## amorphous SiO₂ surface at a coverage of 4.1 Si-CH₃ groups per nm², C atom (in C7H6O; bonded to H, O and C, and to C of the surface) of reacted benzaldehyde (turned into C8H9O (with CH3 from the slab, on Si)), coverage = 0.69/nm2
r²SCAN+rVV10 results
remark: one small patch, and a learned potential made the glass; other products may be lower
bond length C-H: 1.09 Å
bond length C-O: 1.43 Å
bond length C-C: 1.51 Å
bond length C-C (to the surface): 1.52 Å
height above the adsorbate-free surface's top heavy atom: -1.0 Å

## hexagonal Ta₂AlC in P6₃/mmc, H bound to the Al vacancy, H coordinated by 3 Ta
RPBE on rescaled r²SCAN geometries results
remark: not checked against measurements
binding energy of interstitial H to the vacancy (positive if they attract, without zero-point energy): 1.20 eV
binding energy of interstitial H to the vacancy (positive if they attract, with zero-point energy from r2SCAN): 1.15 eV

## reaction [RuCl2(CO)3]2(g) + 10 SiH3Cl(g) → Ru2Si3(s) + 7 SiCl2(g) + 6 CO(g) + 15 H2(g)
rev-vdW-DF2 results
remark: this method missed its lab check, putting depositions too far uphill
electronic reaction energy: 8.90 eV
reaction free energy with each gas at 1 bar (200 °C): -2.87 eV
reaction free energy with each gas at 1 bar (300 °C): -5.06 eV
reaction free energy with each gas at 1 bar (400 °C): -7.25 eV

## P adsorbed on W(110), lowest-energy site at a coverage of 1.8 P/nm²
r²SCAN+rVV10 on rescaled rev-vdW-DF2 geometries results
remark: the same calculation in rev-vdW-DF2 missed its lab check on pure metals
adsorption energy (P taken from gaseous PH3 minus 3/2 H2, negative if exothermic): -2.73 eV

## silicon (100) surface in the 2×1 reconstruction with one chlorine atom bonded to each dimer atom, F atom (in C2HF3O2; bonded to C; one of 3 alike) of reacted CF3COOH (inserted into a surface Si-Si bond), coverage = 0.85/nm2
r²SCAN on r²SCAN+rVV10 geometries results
remark: other products may be lower
Bader charge of F (ground state): -0.66 e
Bader charge of F (with the core hole, counting its charge): 0.07 e
adsorbate's gain of Bader electrons with the core hole (which overstates the charge transfer): 0.20
range of the initial-state F 1s shifts over the like atoms (highest less lowest): 0.08 eV

## wz-Al₀.₇₅Sc₀.₂₅N with a cation-site Ga concentration of 8.33%, biaxially strained (+1%) (0001) film, single Al₃₂Sc₁₂Ga₄N₄₈ SQS, coherent polarization reversal through the layered hexagonal phase
DFT-r2SCAN results
remark: not checked against measurements
switching barrier: 250.2 meV per formula unit
energy of the reversed state relative to the start, with the dopants left in place: 5.0 meV per formula unit

## CH₃Cl/hydroxylated α-Al₂O₃(0001), bridging OH density 15.3 nm⁻², coverage 0.73 × 10¹⁴ cm⁻², molecular state
RPBE-D3//r²SCAN+rVV10 results
remark: not checked against measurements
adsorption energy (negative if bound): -0.41 eV

## CHCHCHCCHC* + O* -> CCHCHCCHC* + OH* on Rh (111)
r²SCAN+rVV10//rev-vdW-DF2 results
remark: the same calculation in rev-vdW-DF2 missed its lab check; the slab's lower magnetic state isn't used
activation barrier from the separately adsorbed reactants: 1.43 eV

## Sc at the symmetric tilt GB in hcp Ru with boundary plane (101̄2) and tilt axis [12̄10], taking the place of ruthenium atoms, 5.84 solute atoms per square nanometre
r²SCAN + Landauer transport results
remark: this method missed its lab check on pure metals' clean boundaries; may not be converged
specific resistance added to the clean boundary's: 0.118 fΩ m²
specific resistance: 0.663 fΩ m²
mean electron reflection probability: 53.6 %
Landauer conductance per area: 0.8084 ×10¹⁵ S/m²

## gas-phase ligand-exchange reaction Hf(CH₃O)₄ + Al(CH₃)₃ → Hf(CH₃O)₃(CH₃) + Al(CH₃O)(CH₃)₂
ωB97X-D3(BJ) results
Hf-C distance (new bond in the first product): 2.24 Å
Hf-C Mayer bond order (new bond in the first product): 0.98
Hirshfeld charge on the Hf in the first product: 0.84 e
Al-O distance (new bond in the second product): 1.70 Å
Al-O Mayer bond order (new bond in the second product): 1.14
Hirshfeld charge on the Al in the second product: 0.62 e

## Y2Au2Sn in P42/mnm, r2SCAN structure
r²SCAN + Boltzmann transport with a constant relaxation time results
remark: this method missed its lab check on Hall coefficients for a constant mean free path; so anisotropic that a polycrystal's value can lie far from the mean
ordinary weak-field Hall coefficient at 295 K (negative if electron-like) (field along a): -2.95 ×10⁻¹⁰ m³/C
ordinary weak-field Hall coefficient at 295 K (negative if electron-like) (field along c): 3.66 ×10⁻¹⁰ m³/C
ordinary weak-field Hall coefficient at 295 K (negative if electron-like) (averaged over directions): -0.745 ×10⁻¹⁰ m³/C

## thermal ALD of Al3Ti on Al-terminated Al3Ti(110) from Ti(N(CH3)2)3Cp, then Al(CH3CH(CH2)CH3)3, doses: 10 Pa for 2 s then 100 Pa for 10 s, with 5 s purges
a mean-field microkinetic model on RPBE//rev-vdW-DF2 (worse than guessing on published processes) results
remark: this model missed its lab check; the model has no sink for the precursor's carbon, so any that stays limits growth; no growth of Al3Ti; that may be false, as this functional puts deposition too far uphill
net Al growth per cycle (100 °C): 0.00 atoms/nm²
net Ti growth per cycle (100 °C): 0.00 atoms/nm²
net Al growth per cycle (200 °C): 0.00 atoms/nm²
net Ti growth per cycle (200 °C): 0.00 atoms/nm²
net Al growth per cycle (300 °C): 0.00 atoms/nm²
net Ti growth per cycle (300 °C): 0.00 atoms/nm²

## gaseous SiCl2(PMe3), name: dichloro(trimethylphosphine)silicon
PBE0-D3(BJ)//ωB97X-D3(BJ) results
remark: not checked against measurements
vertical ionization energy: 7.64 eV
adiabatic ionization energy: 6.91 eV
adiabatic electron affinity: 0.21 eV
anion vertical detachment energy: 2.17 eV

## a shorted capacitor of tetragonal (P4mm) PbTiO3 (001) between VN(001) electrodes, 17 cation planes thick, ending in TiO2, rock-salt VN strained to fit the film, abrupt single-domain model, planes counted from the interface that the polarization points away from
r²SCAN+rVV10 results
remark: not checked against measurements; the electrode is strained by up to 5.3%
density of states at the Fermi level in cation plane 13: 0.47 per eV per cation
density of states at the Fermi level in cation plane 14: 0.0058 per eV per cation
density of states at the Fermi level in cation plane 15: 0.60 per eV per cation
density of states at the Fermi level in cation plane 16: 0.0049 per eV per cation
density of states at the Fermi level in cation plane 17: 0.072 per eV per cation

## clean Co(0001), ordered monolayer of the carboxylic acid C13H26O2 (R-COOH → RCOO* + ½ H2, R = dodecyl), coverage 4.76 molecules nm⁻², 1 per surface cell
rev-vdW-DF2 results
remark: not checked against measurements; uncertain by about 0.2 μB
change in the ferromagnetic slab's spin moment on coating: 0.0 μB per molecule

## cubic copper in Fm3̄m, aluminum as a solute on the (111) face, vicinal (332) face without reconstruction, 11.7 Å terraces separated by close-packed B ledges (triangular microfacets), one Al solute per 7.6 Å of ledge, replacing an outermost-layer Cu atom at the foot of the ledge
DFT-PBEsol results
remark: converged only to about 0.04 eV
change in the work function from the clean surface's: 0.05 eV

## gaseous TaCl2(OH)⁻, doublet, anion of: dichloro(hydroxo)tantalum
PBE0-D3(BJ)//ωB97X-D3(BJ) results
electronic energy of the quartet relative to the doublet: 0.09 eV

## HfO2 in Pca21, interstitial Ti
DD-RSH-CAM results
remark: a lower state may be missing; this method missed its lab check on levels
zero phonon line (electron capture at charge +4): 3.90 eV
relaxation energy (electron capture at charge +4): 1.23 eV
mean phonon energy (electron capture at charge +4): 74 meV
lower bound on the Huang Rhys factor (electron capture at charge +4): 16.5
classical barrier to nonradiative capture (electron capture at charge +4): 1.46 eV
emission peak if radiative (electron capture at charge +4): 2.68 eV

## neutral Cu atom interacting with a neutral As atom in vacuum, Cu → As (at rest), vs. E_lab, classical scattering on the repulsive part of V(r), lowest state found
scalar-relativistic r²SCAN results
remark: not checked against measurements
nuclear stopping cross section (at 185 eV): 329 eV Å²
nuclear stopping cross section (at 554 eV): 636 eV Å²
nuclear stopping cross section (at 1848 eV): 1170 eV Å²
nuclear stopping cross section (at 5545 eV): 1780 eV Å²

## a-Si₃N₄ with 4.3 NH₂/nm² and 4.3 NH/nm², reaction N-H* + HfCp(NMe2)3 → N-Hf(C5H5)(NMe2)2* + HNMe2 (HfCp(NMe2)3 = (cyclopentadienyl)tris(dimethylamido)hafnium) at a full inhibitor layer of butylamine (bound by BuNH2 → C4H11N*; 1.7 per nm²), surface cell area 1.16 nm²
optB88-vdW//r²SCAN+rVV10 results
remark: not checked against measurements; a spectator ligand has slipped on or left its metal; its edge-sharing tetrahedra may be unusually reactive; one patch of a glass that a learned potential made; the slab has a lower form
reaction energy (from the separated reactants to the adsorbed products): -0.83 eV

## pre-reaction complex of the gas-phase protolysis SiH₃N(CH₃)₂ + HCl → SiH₃Cl + HN(CH₃)₂, spin singlet
ωB97X-D3(BJ) results
H-N distance (bond that the reaction forms): 1.64 Å
H-N Mayer bond order (bond that the reaction forms): 0.13

## one Sc atom on free-standing monolayer 1H-TaS2 with one S vacancy in the upper face
rev-vdW-DF2 results
remark: not checked against measurements
barrier to pass through the sheet from where it lands (from above): 2.71 eV
barrier to pass through the sheet from where it lands (from below): 2.74 eV

## epitaxial Co strained to the in-plane lattice of Pd(110)
rev-vdW-DF2 results
remark: the same calculation in r2SCAN+rVV10 missed its lab check on wetting
energy per atom to add monolayer 1 from the unstrained bulk metal (negative if it wets): 0.35 eV
energy per atom to add monolayer 2 from the unstrained bulk metal: 0.58 eV
change in surface energy from the first monolayer, against the bulk metal: 0.52 J/m²
binding energy per atom of the first monolayer against free atoms (positive if bound): 4.82 eV
energy per atom to bury the first monolayer under the substrate's top layer: -0.12 eV

## HF-assisted Si(NH₂)₃-NHSiH₃ + H2O reaction (aqueous Si–N cleavage, silicon nitride cluster model), 3 additional explicit water molecules, 1 M etchant, associative mechanism
ωB97M-V/C-PCM//B3LYP-D4 results
remark: this method missed its lab check; in ωB97M-V/SMD it lies below a neighboring minimum, so is no barrier from that side
Gibbs energy of the second transition state relative to the separated reactants (2 H transfers, 25 °C): 22.9 kJ/mol

## Al in Fm-3m, Ru on Al's site at the top of the slip by 1/6[11-2] on (111)
PBEsol on r²SCAN geometries results
remark: not checked against measurements
segregation energy (on the site nearest the fault plane, negative if bound): 0.140 eV
segregation energy (on the lowest site near the fault, negative if bound): -0.053 eV

## epitaxial Ag strained to the in-plane lattice of Ti(0001), 2 ML coverage
r²SCAN+rVV10 results
remark: the slab's magnetism may be an artefact
work function: 4.28 eV
shortest distance from the first layer to substrate Ti: 2.87 Å
magnitude of the top layer's Hirshfeld spin moment per atom: 0.00 μB
top layer's d-band centre relative to the Fermi level: -4.34 eV

## free-standing rutile (P42/mnm) SnO₂(100) slab with 6 cation layers, 2×1 surface unit cell, area 30 Å², NH₃ adsorbed on both sides, 1 on each
one-shot HSE06 on r²SCAN+rVV10 orbitals and geometries results
remark: not checked against measurements; sensitive to the arrangement of H; the k-mesh can miss a band edge
ionisation energy (mean of both faces): 7.23 eV

## monoclinic ordered Hf₀.₅Zr₀.₅O₂ in Pc, carbon atom occupying an oxygen lattice site, polar orthorhombic phase, Hf and Zr in alternate (001) planes, charge +1, spin 1/2, on the O site with 2 Hf and 2 Zr at a mean 2.19 Å, about C1 symmetry, nucleus: O with 2 Zr at 2.04 to 2.18 Å and 1 Hf at 2.10 Å, 2.72 Å from the atom with the most spin
DFT-HSE06 results
remark: this charge is never the stable one
net p spin on the atom (in its PAW sphere): 0.022 electrons

## gaseous Si(OH)4, name: tetrahydroxysilane
ωB97M-V//ωB97X-D3(BJ) results
change in the cation's energy on relaxing from the neutral's geometry: -0.84 eV

## the gas-phase protolysis TiCl4 + N2H4 → Ti(NH2NH)Cl3 + HCl
ωB97X-D3(BJ) results
Ti-Cl distance (reacting bond in the first reactant): 2.16 Å
Ti-Cl Mayer bond order (reacting bond in the first reactant): 1.20
Hirshfeld charge on the Ti in the first reactant: 0.42 e
H-N distance (reacting bond in the second reactant): 1.02 Å
H-N Mayer bond order (reacting bond in the second reactant): 0.99

## hydrogen-terminated 4H-SiC(112̄0) surface, reaction SiH2(g) + H* → SiH3* (insertion in a surface bond) at a surface Si atom, 1.07 nm² supercell
r²SCAN+rVV10 results
remark: a structure isn't fully relaxed
zero-point correction to the transition-state energy (relative to the separated reactants): 0.08 eV
zero-point correction to the adsorption energy before reaction: 0.10 eV
zero-point correction to the reaction energy (from the separated reactants to the product): 0.14 eV

## C substituting for Si at the Σ3 (112)[1-10] symmetric tilt grain boundary in fluorite CoSi2, substituting for Si 2.6 Å from the boundary plane, one solute atom per 1.04 nm²
DFT-r2SCAN results
remark: not checked against measurements
segregation energy from a substitutional site in bulk CoSi2 (negative if bound): -0.81 eV